Within PBEsol, P substituting for S in Sn2STe in R-3m (1 in 7) is found to have a computed E_LUMO − E_HOMO of 0.000 eV.
Within LDA, Cd-site In (InCd) (site 3 of 6) in Cd6Se5Te in P3m1, No. 156 (1 in every 18 substituted) (remark: doubtful: the moment doesn't fit the electron count, so bands are partly filled on this k-mesh) is found to have a computed E_LUMO − E_HOMO of 0.000 eV.
Within PBE, Hf-site Sn (SnHf) (site 1 of 3) in Hf3SSe5 in P3m1, No. 156 (1 in every 12 substituted) is found to have a computed E_LUMO − E_HOMO of 0.000 eV.
Within PBEsol, Zn substituting for As (next to 3 As, 2 Hf and 3 Mo) in HfMoAs4 in Cm (1 in 24) is found to have a computed E_LUMO − E_HOMO of 0.000 eV.
Within PBE0, P substituting for C (5-fold site) in rhombohedral Al4C3 in R-3m (1 in 12) is found to have a computed E_LUMO − E_HOMO of 0.000 eV.
Within LAK, Se-site P (PSe) (site 2 of 2) in Sn2S3Se in P3m1, No. 156 (25% P-doped) is found to have a computed E_LUMO − E_HOMO of 0.000 eV.
Within HSE06@PBE, a neutral O vacancy (VO) (next to 4 Ge) in SnGeO2 in P4/nmm, No. 129 (32 atoms/cell) is found to have a computed E_LUMO − E_HOMO of 0.716 eV.
Within HSE06@PBE, N-site C (CN) (next to 2 Ge and 1 Si) in Ge3Si3N8 in R3, No. 146 (1 in every 16 substituted) is found to have a computed E_LUMO − E_HOMO of 2.256 eV, a total spin magnetic moment of the cell of 1 μB and a largest local magnetic moment (spin contribution) of 0.233 μB.
Within PBEsol, Ga substituting for Cd (site 2 of 2) in CdZn2O3 in P3m1 (1 in 6) is found to have a computed E_LUMO − E_HOMO of 0.000 eV.
Within PBE, S-site Br (BrS) (site 1 of 3) in In2S2Se in C2, No. 5 (25% Br-doped) is found to have a computed E_LUMO − E_HOMO of 0.000 eV.
Within PBE, a neutral Sc antisite on the Y site (ScY) in YSc2N3 in Pmmm, No. 47 (24 atoms/cell) is found to have a computed E_LUMO − E_HOMO of 0.000 eV.
Within PBE, In2GaN3 in P3m1 is found to have a computed E_LUMO − E_HOMO of 0.000 eV.
A neutral Si vacancy (VSi) (site 1 of 8) in GeSi4 in R3m, No. 160 (40 atoms/cell) was studied in PBE, where its computed E_LUMO − E_HOMO equals 0.000 eV.
Ge5Si5C2 in Pm was studied in PBEsol, where its computed E_LUMO − E_HOMO equals 0.000 eV.
In-site Hg (HgIn) (6-fold site) in InGaO3 in Cm, No. 8 (1 in every 6 substituted) was studied in PBE0, where its computed E_LUMO − E_HOMO equals 1.952 eV, its total spin magnetic moment of the cell equals 1 μB and its largest local magnetic moment (spin contribution) equals 0.247 μB.
Ga3AlSb4 in Pm, No. 6 was studied in LDA, where its computed E_LUMO − E_HOMO equals 0.022 eV.
Within PBEsol, Li4Mg2SiSn in Cmm2, No. 35 is found to have a computed E_LUMO − E_HOMO of 0.000 eV.
Within PBE, Sn substituting for Bi (next to 3 Sb) in Bi5Sb3 in R3m (5% Sn) is found to have a computed E_LUMO − E_HOMO of 0.000 eV.
Se-site P (PSe) (site 2 of 3) in Zr2SSe3 in P3m1, No. 156 (1 in every 12 substituted) was studied in LDA, where its computed E_LUMO − E_HOMO equals 0.000 eV.
O-site F (FO) (site 4 of 4) in HfZrO4 (HZO) in Pc, No. 7 (12.5% F-doped) was studied in WC, where its computed E_LUMO − E_HOMO equals 0.000 eV.
Within rev-vdW-DF2, a neutral Pd vacancy in PdSeS in Pca21 (24-atom cell) is found to have a computed E_LUMO − E_HOMO of 0.000 eV.
Ga-site Si (SiGa) in AlInGaPSb2 in P21, No. 4 (1 in every 4 substituted) was studied in PBEsol, where its computed E_LUMO − E_HOMO equals 0.000 eV.
Ga substituting for Mg in chalcopyrite MgSnAs2 in I-42d (25% Ga) was studied in LDA, where its computed E_LUMO − E_HOMO equals 0.000 eV.
Sb substituting for Pb in PbF2 in Fm-3m (1 in 8) was studied in PBE0@PBE, where its computed E_LUMO − E_HOMO equals 2.707 eV, its total spin magnetic moment of the cell equals 1 μB and its largest local magnetic moment (spin contribution) equals 0.308 μB.
In substituting for Sn in SnSi5Ge6 in P3m1 (1 in 4) was studied in HSE06, where its computed E_LUMO − E_HOMO equals 0.000 eV.
A neutral Ge-on-S antisite in Ge4STe3 in Cm (32-atom cell) was studied in r²SCAN, where its computed E_LUMO − E_HOMO equals 0.000 eV.
Within PBEsol, Hg-site Al (AlHg) in CdHgSe2 in P-4m2, No. 115 (biaxial ε∥ = +0.5% on (001), 12.5% Al) is found to have a computed E_LUMO − E_HOMO of 0.000 eV.
P substituting for S (next to 2 Cd and 4 Mg) in MgCdS2 in P4/mmm (1 in 16) was studied in r²SCAN (remark: doubtful: the moment doesn't fit the electron count, so bands are partly filled on this k-mesh), where its computed E_LUMO − E_HOMO equals 0.000 eV.
W-site Ta (TaW) (next to 3 Se and 3 Te) in W2SeTe3 in P3m1, No. 156 (25% Ta-doped) was studied in r²SCAN (remark: doubtful: the moment doesn't fit the electron count, so bands are partly filled on this k-mesh), where its computed E_LUMO − E_HOMO equals 0.000 eV.
Vanadium-site Nb (Nb_V) in VCr2O6 in P42/mnm, No. 136 (1 in every 4 substituted) was studied in PBEsol, where its computed E_LUMO − E_HOMO equals 0.000 eV.
A neutral W vacancy (VW) in WMoS4 in P-6m2, No. 187 ((0001)-oriented, in-plane biaxial strain of +2%, supercell size 24 atoms) was studied in PBE+D3(BJ), where its computed E_LUMO − E_HOMO equals 0.000 eV.
A neutral P-on-Ga antisite (site 5 of 6) in Ga6P2As3Sb in P3m1 (36-atom cell) was studied in PBEsol, where its computed E_LUMO − E_HOMO equals 0.000 eV.